amorphous Al2O3/amorphous InGaZnO4 heterostructure, Al atom (bonded to 5 O at 1.78 to 1.93 Å; 4.7 Å from the defect's centre; 1.1 Å into the amorphous Al2O3 from the interface) at an O vacancy with added N (charge +5; 1.9 Å into the amorphous InGaZnO4 from the interface) in a stack / HSE06 ΔSCF (remark: atoms' shifts narrowly missed their lab check; one small model of the interface; includes a wider rearrangement of the stack; an unsure alignment; atoms move off their sites; the passivant doesn't stay bonded at the defect; the frozen core made Al's shifts 12% off in test molecules) / core-level Al 2p binding-energy shift (relative to the mean line inside the amorphous Al2O3 without the defect) 0.79 eV
wurtzite AlN in P63mc, C on N's site next to S on N's site, charge 0, atom: Al with 1 C at 1.87 Å, 2 N at 1.87 Å and 1 S at 2.23 Å, 1.9 Å from the defect / HSE06 ΔSCF on r2SCAN geometries (remark: such values missed their lab check, which had only other elements) / core-level Al 2p binding-energy shift (relative to the perfect crystal) -0.62 eV
cubic Y2O3 in Ia-3, #206, defect pair of the Y vacancy and Al replacing Y, charge -3, on the Y site with 6 O at 2.28 Å and the Y site with 6 O at 2.25 to 2.33 Å, atom: Al with 4 O at 1.77 to 1.87 Å, part of the defect / HSE06 ΔSCF on r2SCAN geometries (remark: such values missed their lab check, which had only other elements) / core-level Al 2p binding-energy shift (relative to Al on Y's site at charge 0) -1.15 eV
α-Al2O3 in R-3c, #167, defect pair of F replacing O and C replacing O, charge -3, atom: Al with 1 F at 1.89 Å, 2 O at 1.89 to 1.96 Å and 1 C at 2.07 Å, part of the defect / r2SCAN ΔSCF (remark: such values missed their lab check, which had only other elements) / core-level Al 2p binding-energy shift (relative to the perfect crystal) -2.77 eV / initial-state part of the Al 2p shift (relative to the perfect crystal) -2.07 eV / final-state (screening) part of the Al 2p shift (relative to the perfect crystal) -0.70 eV